Within GW (G0W0 from r2SCAN), La2PbI2 in R-3m ((001) in-plane biaxial strain of +1%) is found to have a calculated lowest direct bandgap of 0.998 eV and a median of the energy distribution of optical transitions of 2.678 eV.
CdZrO3 in R-3 (at 6 GPa) was studied in DFT-PBEsol, where its volume equals 12.6 Å³ per atom.
Within MS-B86bl, CoPtAs in F-43m is found to have a total magnetic moment per atom of 0.28 Bohr magnetons per atom.
Within DFT-r2SCAN, Au2GeSe3 in Cmc21 is found to have a calculated lowest direct bandgap of 1.231 eV.